Vacancy-mediated Sc diffusion in ZrB2 (P6/mmm) (substituting for Zr, as a complex with a vacant Zr site) was studied in r2SCAN (remark: not checked against measurements; may not be converged with the cell's size), where its binding energy of the solute–vacancy pair (positive values mean binding) equals -0.19 eV.

Within RPBE on r2SCAN geometries, vacancy-mediated Li diffusion in Ru2Al3 (I4/mmm) (substituting for Ru, as a complex with a vacant Ru site) (remark: not checked against measurements) is found to have a binding energy of the solute–vacancy pair (positive values mean binding) of 0.38 eV.

Within PBEsol on r2SCAN geometries, vacancy-mediated Hf diffusion in RuTi (Pm-3m) (substituting for Ti, as a complex with a vacant Ti site) (remark: not checked against measurements) is found to have a binding energy of the solute–vacancy pair (positive values mean binding) of 0.11 eV.

Vacancy-mediated vanadium diffusion in Ni2Al3 (P-3m1) (substituting for Ni, as a complex with a vacant Ni site) was studied in r2SCAN (remark: not checked against measurements), where its binding energy of the solute–vacancy pair (positive values mean binding) equals 0.80 eV.

Vacancy-mediated Cd diffusion in Ti2AlN (P63/mmc) (substituting for Al, as a complex with a vacant Al site) was studied in RPBE on r2SCAN geometries (remark: not checked against measurements), where its binding energy of the solute–vacancy pair (positive values mean binding) equals 0.05 eV.

Within RPBE on r2SCAN geometries, vacancy-mediated Cd diffusion in Ti2AlC (P63/mmc) (substituting for Al, as a complex with a vacant Al site) (remark: not checked against measurements) is found to have a binding energy of the solute–vacancy pair (positive values mean binding) of 0.12 eV.

Within PBEsol on r2SCAN geometries, vacancy-mediated Pd diffusion in NbB2 (P6/mmm) (substituting for Nb, as a complex with a vacant Nb site) (remark: not checked against measurements) is found to have a binding energy of the solute–vacancy pair (positive values mean binding) of 0.10 eV.

Within r2SCAN, vacancy-mediated Si diffusion in ScAl (Pm-3m) (begun from Si on an Sc site and an Sc vacancy, lowest pair configuration with Si relocated to an Al site) (remark: not checked against measurements; may not be converged with the cell's size; the host rearranges differently round the pair and the lone vacancy) is found to have a binding energy of the solute–vacancy pair (positive values mean binding) of 0.49 eV.